crystal & case & theory & remark & adsorption energy, negative when adsorption is favourable [eV] \\
\hline
SiH₂I₂ adsorbed on α-cristobalite SiO₂(101) with 4.9 × 10¹⁴ single silanols per cm² & coverage 0.61 per nm², intact & RPBE-D3//r2SCAN+rVV10 & the same calculation in r2SCAN+rVV10 missed its lab check & -0.48 \\